Calculated properties

r²SCAN+rVV10 predicts that orthorhombic Ag2SnTeSe2 (space group Cmc2_1, #36) has a magnetization M of 0.00 μB/atom.

r2SCAN gives a (110) slab of tetragonal triniobium tin (Nb3Sn) (space group P4_2/n, #86) a work function φ of 4.08 eV.

r2SCAN predicts that the (111) surface of CrB (space group Cmcm) (no spin) has a surface energy σ of 2.90 J/m^2.

r²SCAN+rVV10 gives a (131) slab of orthorhombic BaIn2Te4 (space group Cccm, #66) a surface energy σ of 0.41 J/m^2.

r2SCAN predicts that orthorhombic Mn5Fe5Si6 (space group Amm2, #38) has a formation energy from the elements of -0.34 eV per atom.

r²SCAN+D4 gives monoclinic VS3 (space group P2_1/m, #11) a theoretical band-gap energy of 0.47 eV.

r²SCAN+rVV10 gives Cd2SnGeP4 (space group I-4) an area fraction of {001} facets in the Wulff shape of 1 %.

QSGW predicts that alpha-lithium gallium oxide has a minimum direct band gap (QSGW) of 8.38 eV. As measured, LiGaO2 (orthorhombic, Pna21) has a band gap of 5.6 eV.

the study of doping limits (r²SCAN+rVV10, against HSE06's band edges) predicts that orthorhombic CuInSeS (space group I2_12_12_1, #24) has a CBM energy minus n-type Fermi-level pinning energy of -0.14 eV and a lowest Fermi level attainable by p-type doping, referenced to the VBM of -0.19 eV.

r2SCAN gives hexagonal Zr2Mn3Ni (space group P6_3/mmc, #194) a magnetization M of 1.30 μB/atom.

r2SCAN gives a (001) slab of orthorhombic Ba2ZrO3 (space group Immm, #71) (remark: on (001), next to Ba and O) a dissociative adsorption barrier of gas-phase H2 (r2SCAN) of 0.196 eV, a H2 dissociated-state energy with the fragments next to each other (r2SCAN meta-GGA) of 0.18 eV and a TS energy for H2 bond scission calculated with the r2SCAN meta-GGA of 0.20 eV.

HSE06 gives triclinic Zn3Ni36MnO40 (space group P-1, #2) a formation energy from the elements of -1.48 eV per atom.

r2SCAN gives hexagonal Hf2SiC (space group P6_3/mmc, #194) a modulus of rigidity of 114 GPa and an E-modulus of 280 GPa.

G0W0@HSE06 gives monoclinic ZrSe2S (space group P2_1/m, #11) (start: HSE06) a minimum direct G0W0 band gap (HSE06 starting point) of 1.53 eV and an E_g^dir − E_g (HSE06+G0W0) of 0.08 eV.

r²SCAN+rVV10 predicts that a (331) slab of cubic dicalcium stannide (space group Fm-3m, #225) has a surface energy σ of 0.72 J/m^2.

r2SCAN predicts that brownmillerite-type Sr2In2O5 has a volumetric mass density of 5.73 g/cm^3, an energy relative to competing phases of 46 meV per atom and a cohesion energy of 4.87 eV per atom.

the study of a defect (r²SCAN, against HSE06's band edges) gives interstitial Br in Sr4Ti3O10 (space group I4/mmm) a defect formation energy at mid-gap under the most favorable growth conditions of 5.19 eV and an interstitial formation energy at mid-gap (elemental reference) of 4.05 eV.

PBEsol predicts that hexagonal Ti2TlC (space group P6_3/mmc, #194) has a modulus of rigidity of 97 GPa and an E-modulus of 237 GPa.

r2SCAN predicts that tetragonal MnCo2Ga3 (space group P4/mmm, #123) (ISPIN = 1) has a theoretical band-gap energy of 0.00 eV.

r2SCAN gives tetragonal LaAg2Al2 (space group P4/nmm, #129) a volume per atom of 21.4 Å3/atom.

r²SCAN+rVV10 gives tetragonal Rb4ZrSe4 (space group P4_2/nmc, #137) (face: (1 0 1)) a surface energy of the most stable (101) termination of 0.33 J/m^2.

r2SCAN predicts that the (100) surface of rock-salt TiN (space group Fm-3m) (remark: on (100), with the saddle 0.18 eV below the gas) has a dissociative adsorption barrier of gas-phase H2S (r2SCAN) of 0.00 eV.

r²SCAN+U, scaled to measurement predicts that Cs3Zn2F7 (space group I4/mmm) has a r²SCAN+U emission energy E_em of Mn²⁺ of 2.12 eV.

r2SCAN gives CuIn3P2Te2 (space group Cmm2) a magnetization M of 0.00 μB/atom.